DFT results

| compound | symmetry | functional | remark | ΔEf [eV atom⁻¹] |
|---|---|---|---|---|
| RuPtAl₂ | Fmm2, No. 42 | mBEEF | doubtful: it includes the strain energy of another functional's geometry | -1.11 |
| NbMoW₄CN₅ | Pm, No. 6 | r2SCAN | - | -0.44 |